Calculated properties

Crystal & System & Method & Remark & Shortest bond from adsorbate S to surface Ir [Å] & Largest change in S-H bond length on adsorption [Å] \\
\hline
H2S adsorbed on bare Ir(111) & coverage 0.98 per nm², intact & r2SCAN+rVV10 & at best metastable, as a reacted form is lower in r2SCAN+rVV10 & 2.32 & 0.015 \\